First-principles data

PBEsol gives a Br-for-Se substitution in ordered Mg₀.₅Zn₀.₅Se (No. 166) (1 in 26) (remark: doubtful) a substitutional energy of -0.70 eV.